Calculated properties

NiAs-type titanium monosulfide, neutral native S interstitial (Sᵢ), calculated in a cell of 36 atoms | DFT (PBE) | DOS within ~0.4 eV of E_F 0.594 states/eV per atom
TiVO4 (P-421m), Ta substituting for V, 1 in 4 | r2SCAN meta-GGA | DOS within ~0.4 eV of E_F 0.202 states/eV per atom | DOS spin polarization near E_F 99.63 % | net spin magnetic moment per cell 4 μB | largest on-site spin moment 1.332 μB
Sr₂TiReO₆ (Fm3̄m) | DFT (PBEsol) | DOS within ~0.4 eV of E_F 0.363 states/eV per atom | DOS spin polarization near E_F 15.13 % | largest on-site spin moment 0.938 μB
MgSc (R-3m), neutral Mg interstitial, 32-atom cell | r2SCAN meta-GGA | DOS within ~0.4 eV of E_F 0.865 states/eV per atom
TaNbCN (P3m1) | SCAN | DOS within ~0.4 eV of E_F 0.370 states/eV per atom
PtAu (P4/mmm) | SCAN (remark: doubtful) | DOS within ~0.4 eV of E_F 0.757 states/eV per atom
Cu₂AlSn (P6̄m2), neutral Al vacancy (V_Al), calculated in a cell of 32 atoms | DFT-LDA | DOS within ~0.4 eV of E_F 0.378 states/eV per atom
Ge₃Si₂C (P3m1), neutral Si-on-C antisite defect (Si_C), calculated in a cell of 24 atoms | GFN1-xTB (tight binding) | DOS within ~0.4 eV of E_F 0.171 states/eV per atom